DFT results

Tl-doped 4H-SiC (P6₃mc, 1.56% of C sites substituted, 7.6×10²⁰ cm⁻³), dopants: neutral and periodic, site: hexagonal, neighbors: 4 Si, lattice: undoped r2SCAN, site symmetry: 3m, SOC: off / LAK on r2SCAN geometries (remark: not checked against measurements; another form is close in energy, and other methods may prefer it) / calculated centroid of the majority-spin Tl p-derived in-gap level, measured from the valence band maximum: 1.42 eV / calculated lower edge of the majority-spin Tl p in-gap level relative to the valence band maximum: 1.21 eV / calculated E_top(Tl p, majority spin, in gap) − E_VBM: 1.70 eV / majority-spin Tl p gap-state occupancy: 100 % / Tl character of the majority-spin Tl p level in the band gap: 31 %